Simulation summary

[PBE] tistarite (Ti2O3), (0001)-oriented surface, 4.7 Å thick film: γ_surf = 1.04 J m-2
[EAM (force field)] L12 Pd3Au, (111)-oriented surface, 9.1 Å thick film: γ_surf = 1.36 J m-2
[PBEsol] AgPdRb2F6 (I4/mmm), (100)-oriented surface, 6.1 Å thick film: γ_surf = 0.35 J m-2
[PBEsol] InGaN2 (P3m1), (11-20) surface, 6.7 Å film: γ_surf = 1.38 J m-2
[LDA] rock-salt MgSe (Fm-3m), (001) surface, 10.9 Å film (remark: doubtful: it includes the strain energy of another functional's geometry): γ_surf = 0.49 J m-2
[SevenNet-0 (machine-learned potential)] NiRuZrSi2 (I-4m2), (100)-oriented surface, 5.8 Å thick film: γ_surf = 1.73 J m-2
[PBEsol] vacancy-ordered double perovskite SnRb2Br6 (Fm-3m), (111)-oriented surface, 6.4 Å thick film (remark: doubtful: it includes the strain energy of another functional's geometry): γ_surf = 0.11 J m-2
[PBEsol] PaYO4 (I41/amd), (110)-oriented surface, 5.7 Å thick film: γ_surf = 1.39 J m-2
[PET-OMat-S (machine-learned potential)] GaSc2N3 (Cmc21), (100)-oriented surface, 5.4 Å thick film: γ_surf = 1.45 J m-2
[PET-OMat-S (machine-learned potential)] Co6NbGe6 (P6/mmm), (10-11)-oriented surface, 7.5 Å thick film: γ_surf = 1.41 J m-2
[r²SCAN+D3(BJ)-ATM] argutite (GeO2), (101)-oriented surface, 12.1 Å thick film: γ_surf = 1.95 J m-2
[revPBE] ferroelectric orthorhombic ZrO2, (100)-oriented surface, 5.3 Å thick film (remark: doubtful: it includes the strain energy of another functional's geometry): γ_surf = 0.91 J m-2 [experiment: ZrO2 (amorphous): mean surface energy = 0.5 J/m² (surface in air, drop solution calorimetry)]
[PET-OMAD-S (machine-learned potential)] InAl3 (P63/mmc), (0001) surface, 7.7 Å film: γ_surf = 0.65 J m-2
[PBEsol] CsKS (F-43m), (110) surface, 5.5 Å film: γ_surf = 0.17 J m-2
[MACE-MPA-0 (machine-learned potential)] AgTi2 (I4/mmm), (110)-oriented surface, 10.4 Å thick film: γ_surf = 1.48 J m-2
[PET-MAD-S 1.6+D3(BJ) (machine-learned potential)] ordered Cd0.2Zn0.8Se (R3m), (11-20)-oriented surface, 4.0 Å thick film: γ_surf = 0.46 J m-2